Computed values

Na2MnCl4 [Pbam]
functional: DFT-HSE06
calculated width of the largest electronic gap close to EF: 4.960 eV
calculated E_LUMO − E_HOMO: 4.960 eV
largest local magnetic moment (spin contribution): 4.559 μB

MgCd2Zn3O6 [Cm], neutral O vacancy (site 1 of 6), 36-atom cell
functional: PBE+D3(BJ)
calculated width of the largest electronic gap close to EF: 1.543 eV
calculated E_LUMO − E_HOMO: 1.543 eV